rev-vdW-DF2 predicts that the reaction 19 Mo2N(s) + MoH2Cp2(g) → 10 Mo2C(s) + 19 MoN(s) + 6 H2(g) (remark: this method missed its lab check, putting depositions too far uphill) has an electronic reaction energy of -7.18 eV, a reaction free energy with each gas at 1 bar (200 °C) of -10.01 eV, a reaction free energy with each gas at 1 bar (300 °C) of -10.34 eV and a reaction free energy with each gas at 1 bar (400 °C) of -10.67 eV. optB88-vdW//rev-vdW-DF2 predicts that the reaction Cu(dmap)2(g) + 2 Al(C2H5)3(g) → Cu(s) + 2 Al(C2H5)2(dmap)(g) + 2 C2H4(g) + H2(g) (dmap: 1-dimethylamino-2-propoxide) (remark: this method missed its lab check, putting depositions too far uphill) has an electronic reaction energy of -3.13 eV, a reaction free energy with each gas at 1 bar (200 °C) of -4.31 eV, a reaction free energy with each gas at 1 bar (300 °C) of -4.51 eV and a reaction free energy with each gas at 1 bar (400 °C) of -4.71 eV.